Within HSE06+D3(BJ), ordered Bi2Se0.25S1.25Te1.5 (Pm) (remark: doubtful: it includes the strain energy of another functional's geometry) is found to have an enthalpy of mixing ΔH_mix from the R3m end members Bi4Se3Te3 and Bi4S3Te3 of -2.022 meV per atom.